DFT results

With GGA-PBEsol, we obtain for CoFe7 (No. 225) (remark: doubtful) a volume of 10 Å³/atom.
With r2SCAN+rVV10, we obtain for the CuMn2As2O8(001) surface (No. 2) (18.5 Å thick layer) (remark: doubtful: the gap is so narrow that the bands may be crossed or inverted) a calculated band gap of 0.1 eV.
With rVV10, we obtain for Heusler AlCo2Nb (No. 225) (remark: doubtful) a spin polarisation near the Fermi level of 25.61 %.
With HSE, we obtain for neutral interstitial fluorine (F(i)) in TiNb2Ba3O9 (No. 164) (30-atom cell, chemical potentials of the pure elements) (remark: doubtful: it includes the strain energy of another functional's geometry) a formation energy of -1.0 eV.
Calculations on the HfS2(001) surface (No. 227) (12.8 Å thick layer) with r2SCAN+D3(BJ) yield an ionization energy of 6.1 eV.
With GGA-PBEsol, we obtain for SnPd2Ba5 (No. 69) a lattice constant a of 12.06 Å, a lattice constant b of 12.06 Å and a lattice constant c of 15.75 Å.
With HSE, we obtain for the MoNbSi(10-10) surface (No. 189) (17.9 Å thick layer) (remark: doubtful: it includes the strain energy of another functional's geometry) a surface energy of 3.0 J/m2.
With PET-MAD-S 1.6+D3(BJ) (machine-learned potential), we obtain for ordered Hf0.8Zr0.2S0.2Se1.8 (No. 8) a bulk modulus of 34 GPa.